{"formula": "Gd₂Ir₃Zn(101̄7)", "sg": "R3̄m, No. 166", "xc": "r²SCAN", "surface energy [J/m2]": 1.72}